{"compound": "LaMg11Pd", "space_group": "C2/m", "method": "r2SCAN meta-GGA", "interband ε2 (0.5 eV)": 119, "interband ε2 (0.75 eV)": 70, "interband ε2 (1 eV)": 43, "interband ε2 (1.25 eV)": 36, "interband ε2 (1.5 eV)": 31, "interband ε2 (2 eV)": 16}
{"compound": "Sr3Zn8", "space_group": "Immm", "method": "r2SCAN meta-GGA", "elastic constant (C11) [GPa]": 61.6, "elastic constant (C12) [GPa]": 24.2, "elastic constant (C13) [GPa]": 36.0, "elastic constant (C22) [GPa]": 78.3, "elastic constant (C23) [GPa]": 42.2, "elastic constant (C33) [GPa]": 70.8}